compound; system; functional; remark; core-level Ir 4f7/2 binding energy (from the Fermi level, calibrated to one measured line) [eV]; core-level Ir 4f7/2 binding-energy shift (relative to the substrate's own line) [eV]
Ir(111) with a quarter monolayer of O adsorbed at fcc hollows in a (2×2) pattern; "surface Ir atom (bonded to H and 9 Ir; 1.2 Å below the adsorbate-free surface's top heavy atom; one of 2 alike) beside intact adsorbed SiMe2(NMe2)2, surface coverage 0.98 nm⁻²"; RPBE ΔSCF on r²SCAN+rVV10 geometries; its lab check passed, but had no case like this; 60.27; -0.53